| Compound | Case | Functional | Remark | Result |
|---|---|---|---|---|
| gaseous GeH2Br⁺ | singlet, cation of: bromogermyl radical | ωB97X-D3(BJ) | - | harmonic wavenumber (mode 1 of 6 in ascending order) 394 cm-1; harmonic wavenumber (mode 2 of 6 in ascending order) 550 cm-1; harmonic wavenumber (mode 3 of 6 in ascending order) 651 cm-1; harmonic wavenumber (mode 4 of 6 in ascending order) 842 cm-1; harmonic wavenumber (mode 5 of 6 in ascending order) 2253 cm-1; harmonic wavenumber (mode 6 of 6 in ascending order) 2296 cm-1 |
| amorphous InGaZnO4 of low density (5.24 g/cm³) | Zn atom (with a share of the trapped electrons; neighbours O at 2.03, 2.13 and 2.15 Å; nearest metal Ga at 2.51 Å; 1.64 Å from the defect) at an O vacancy holding one H (charge -1; as H on metal; the missing O was bonded to 1 Ga and 2 Zn; nearest metals Zn at 1.6 Å, Ga at 1.7 Å, Zn at 2.1 Å, Zn at 2.8 Å and Zn at 3.7 Å) | LAK on r2SCAN geometries | such values missed their lab check; a learned potential made the glass; it may ionize in a larger cell; metals trap two of the electrons, and in HSE06 such forms are almost never as stable as charge +1 | quadrupole coupling C_Q of ⁶⁷Zn -22.1 MHz; field-gradient asymmetry η 0.79 |